First-principles data

When the calcium scandium sulfide CaSc₂S₄ (Pnma) (T = 600 K) is calculated with r2SCAN meta-GGA, the 50% quantile of the κL-weighted phonon frequency distribution is 72 1/cm and the 90% quantile of the κL-weighted phonon frequency distribution is 223 1/cm.
We ran r2SCAN meta-GGA on CuPdO2 (Pmna) (at 300 K) and found that its 50% quantile of the κL-weighted phonon frequency distribution is 75 1/cm and its 90% quantile of the κL-weighted phonon frequency distribution is 165 1/cm.
We ran r2SCAN meta-GGA on Zr3Pd4Bi4 (I-42m) (at 600 K) and found that its 50% quantile of the κL-weighted phonon frequency distribution is 32 1/cm and its 90% quantile of the κL-weighted phonon frequency distribution is 69 1/cm.
When ZnPtTeO₆ (P4₂nm) (T = 300 K) is calculated with r2SCAN meta-GGA, the 50% quantile of the κL-weighted phonon frequency distribution is 82 1/cm and the 90% quantile of the κL-weighted phonon frequency distribution is 176 1/cm.